Calculated properties

With strained cells' stresses (r²SCAN), we obtain for BeP$_2$Sn (space group I$\bar{4}$2d, #122) (temperature: 300, bands: hse06, carriers: holes, doping: 19) a longitudinal modulus, as AMSET was given it of 153 GPa.
Calculations on O$_5$Ti$_2$V (space group Cmcm, #63) with r2SCAN yield a density of 4.11 g/cm³, an energy above competing phases of 25 meV/atom, a cohesive energy of 6.62 eV/atom and a states at Fermi level of 0.19 per eV per atom.
Calculations on AgMnPd$_2$ (space group I4/mmm, #139) with r2SCAN yield a net moment of 0.00 μB/atom.
With G₀W₀@r²SCAN, we obtain for Sr2Cu3O5 (space group Cmmm) (start: r²SCAN) a band gap by G0W0 from r2SCAN of 1.35 eV, a least direct gap within one spin by G0W0 from r2SCAN of 1.89 eV, a splitting of the conduction edge between the spins by G0W0 from r2SCAN of 0.00 eV and a splitting of the valence edge between the spins by G0W0 from r2SCAN of 0.00 eV.
With r2SCAN, we obtain for Ga$_3$InO$_6$ (space group R3, #146) a volume of 10.3 Å³/atom.
Calculations on orthorhombic CrO$_3$Y with r²SCAN+U, with HSE06's ε∞ yield a highest vibration at Γ, with the longitudinal shift of 730 cm⁻¹ and a largest principal refractive index of 2.16.
With r²SCAN+rVV10, we obtain for a (100)-oriented Li$_2$Se$_3$Sn surface (space group Cc, #9) (remark: may be polar) a surface energy of 0.48 J/m2.
With r2SCAN, we obtain for Ag$_4$Si$_2$Sr (space group Cmmm, #65) a volume of 19.4 Å³/atom.
With G₀W₀@r²SCAN, we obtain for AuCa$_2$N (space group Cmcm, #63) a lifetime of electrons at 2 eV by G0W0 of 6.0 fs, an inelastic mean free path of electrons at 2 eV by G0W0 of 2.0 nm, an inelastic mean free path of electrons at 5 eV by G0W0 of 0.8 nm, a lifetime of holes at 2 eV by G0W0 of 2.3 fs and an inelastic mean free path of holes at 2 eV by G0W0 of 0.58 nm.
Calculations on MgSi$_{23}$ (space group Pm$\bar{3}$n, #223) (temperature: 1200) with PET-MAD corrected by r²SCAN yield a difference between the largest and the smallest expansion along the cell's axes, from 300 K to 1200 K, in dynamics under a potential corrected by DFT of 0.0 10⁻⁶/K.
With r2SCAN, we obtain for InTe (space group Fm-3m) a density of 6.66 g/cm³, an energy above competing phases of 90 meV/atom, a cohesive energy of 2.72 eV/atom and a states at Fermi level of 0.46 per eV per atom. Experimentally, InTe (tetragonal, I4/mcm) has a density of 6.29 g/cm³.
With HSE06, we obtain for AlMgO$_4$Sc (space group P2$_1$/m, #11) a calculated band gap of 6.14 eV.